r2SCAN meta-GGA gives a silicon dopant on a hafnium site paired with a missing oxygen atom (Si_Hf–v_O) in m-HfO2 (charge -2, on the O site with 3 Hf at 2.04 to 2.14 Å, atom: Hf with 6 O at 2.04 to 2.27 Å and 1 Si at 2.81 Å, 2.2 Å from the defect) a ground-state q_Bader(Hf) of 2.34 e and a Hf Bader charge variation ΔQ with respect to the perfect lattice of -0.31 e.
transition-state theory on ωB97M-V//r2SCAN+rVV10 gives H2 adsorbed on amorphous Si3N4 with 4.3 NH2 and 4.3 NH per nm², carrying the product of Mo(CO)6 → Mo(CO)5* + CO (1.16 nm² cell) (remark: not checked against measurements; one patch of a glass that a learned potential made; the slab has a lower form) a k_B T² d ln k_des/dT for molecular desorption at 250 °C of 0.03 eV, a decadic logarithm of the molecular desorption rate constant in s⁻¹ at 150 °C of 12.5, a decadic logarithm of the molecular desorption rate constant in s⁻¹ at 250 °C of 12.6, a decadic logarithm of the molecular desorption rate constant in s⁻¹ at 350 °C of 12.6 and a decadic logarithm of the molecular desorption rate constant in s⁻¹ at 450 °C of 12.6.
ωB97X-D3(BJ) gives gaseous AlMe3(AsH3) (name: (arsine)trimethylaluminium) a center–ligand internuclear distance R(Al–C) of 1.971 Å, a distance between Al and As of 2.653 Å, a ∠As–Al–C of 97 ° and a carbon–aluminum–carbon angle of 118 °.
r2SCAN meta-GGA predicts that an O atom (bonded to 2 In, 1 Ga and 1 Zn; 3.73 Å from the defect) at an O vacancy holding two H (charge +2; as one H on metal and a hydroxyl; the missing O was bonded to 2 Ga and 2 Zn; nearest metals Ga at 1.8 Å, Ga at 1.9 Å, Zn at 2.6 Å, Zn at 3.4 Å and Zn at 3.6 Å) in low-density a-InGaZnO4 model with ρ = 5.24 g·cm⁻³ (remark: such values missed their lab check; a learned potential made the glass; includes a lasting rearrangement of the glass) has a NQCC C_Q for ¹⁷O of -2.00 MHz and an electric-field-gradient (EFG) asymmetry η of 0.61.
rev-vdW-DF2 predicts that the surface reaction SiClF2* → SiF2* + Cl* on the Ni-terminated δ-Ni2Si(100) surface (axes b < a < c) (remark: this method missed its lab check) has an activation energy from the adsorbed reactant of 0.43 eV.
HSE06 on r2SCAN+rVV10 geometries predicts that Sc-doped polar orthorhombic ZrO2 (Pca2₁) with Sc on 6.25% of cation sites and charge-compensating vacancies on 1.56% of O sites (stress-free, one quasi-random Zr30Sc2O63 cell, uniform polarization reversal through the tetragonal structure) has a theoretical electronic band gap (at the transition state) of 5.3 eV.
harmonic transition-state theory on rev-vdW-DF2 predicts that the reaction Ni(CH2CHCH2)(Cp)* → Ni(cyclo[CCHCHCHCH])(CH2CHCH2)* + H* on Al/Ni-terminated NiAl(110) precovered with 0.6 Ni(Cp) per nm² (1.64 nm² cell) (remark: this method missed its lab check on clean surfaces' barriers; DFT didn't follow the whole path) has a log10 of the forward rate coefficient in s⁻¹ at 200 °C of 4.8, a log10 of the forward rate coefficient in s⁻¹ at 300 °C of 6.1, a log10 of the forward rate coefficient in s⁻¹ at 400 °C of 7.1, a lg(k_rev/s⁻¹) at 300 °C, site-normalised, unit coverages of -1.1 and a log10 of the reactive sticking probability at 300 °C, assuming no blocking by the layer of -5.0.
RPBE predicts that a 3-atom Al cluster on bare WC(0001), ending in W (lowest form found, unreacted with the surface) (remark: the same calculation in r2SCAN+rVV10 missed its lab check) has an energy per atom to break the cluster up completely into isolated adatoms on the surface of 0.78 eV, an E_detach (one atom to an isolated adatom) of 1.49 eV, an E/atom above the bulk metal of -0.40 eV and an E_b/n relative to isolated gas-phase atoms (positive = bound) of 3.56 eV.
r2SCAN+rVV10 gives TiCl4 adsorbed on a full inhibitor layer of acetylacetone (enol) (bound by Hacac → C5H7O2* + ½ H2; 2.5 per nm²) on bare ruthenium(0001) (1.57 nm² cell) a minimum interatomic distance between Cl of the adsorbed molecule and H of the inhibitor layer of 2.71 Å, a z(Ti, precursor) − z(top heavy atom, undisturbed layer) of -0.1 Å and a total Bader charge of the adsorbed molecule of -0.38 e.
r2SCAN-D4//ωB97X-D3(BJ) gives gaseous Ti(OH)3 (name: trihydroxotitanium) (remark: not checked against measurements) an ionisation energy (vertical) of 7.37 eV, an adiabatic ionisation energy of 7.13 eV, an adiabatic EA of 0.12 eV and a negative-ion vertical detachment energy of 0.80 eV.
r2SCAN on r2SCAN+rVV10 geometries gives a surface Zn atom (bonded to 3 O, and to N of the adsorbate; 0.1 Å above the adsorbate-free surface's top heavy atom) beside the adsorbed product of the step SiMe3(NMe2) → SiMe3* + NMe2* on bare wurtzite ZnO(10-10) (coverage 0.75 per nm²) (remark: the product may have lower forms) a Bader atomic charge q(Zn) in the electronic ground state of 1.24 e and a final-state partial charge on Zn from Bader analysis, including the charge of the core hole of 1.79 e.
a collision-limit estimate on ωB97M-V//PBE0-D3(BJ) predicts that the gas-phase reaction ZnMeI → ZnMe + I (remark: not checked against measurements) has a log10 of an upper bound on the high-pressure rate constant in s⁻¹ at 200 °C of -19.7, a log10 of an upper bound on the high-pressure rate constant in s⁻¹ at 300 °C of -13.4 and a log10 of an upper bound on the high-pressure rate constant in s⁻¹ at 400 °C of -9.0.